Simulation summary

The (100) surface of orthorhombic BiCaLi in Pnma (film thickness 15.4 Å) was studied in PBEsol, where its electron affinity (EA) equals 3.0 eV.

Within HSE06, the (101) surface of tetragonal Cs<sub>2</sub>SeF<sub>4</sub>Cl<sub>2</sub> in I4/m (film thickness 5.8 Å) is found to have an electron affinity (EA) of 2.6 eV.

Within HISS+SOC, the (100) surface of tetragonal SnSrLi<sub>2</sub>Se<sub>4</sub> in I-42m (film thickness 10.5 Å) is found to have an electron affinity (EA) of 3.9 eV.

Within HSE06, the (11-20) surface of rhombohedral Ra<sub>2</sub>AsI in R-3m (film thickness 4.9 Å) is found to have an electron affinity (EA) of 1.8 eV.

An isolated sheet of tetragonal ordered BiOBr<sub>0.5</sub>I<sub>0.5</sub> in P4mm (2 ML) was studied in rVV10 (remark: doubtful), where its electron affinity (EA) equals 5.3 eV.

Within HISS, the (110) surface of Rb3RhH6 in Fm-3m (6.1 Å film) is found to have an electron affinity (EA) of 1.1 eV.

Within PBEsol, the (010) surface of monoclinic ordered GeS<sub>0.4</sub>Se<sub>0.4</sub>Te<sub>0.2</sub> in Cm (film thickness 3.9 Å) is found to have an electron affinity (EA) of 4.0 eV.

The (10-11) surface of alpha-quartz GeO2 in P3121 (13.8 Å film) was studied in HSE06, where its electron affinity (EA) equals 6.5 eV.